LaCo2Ga (space group R-3m) by DFT-HSE06 => atomic volume 20.6 Å3/atom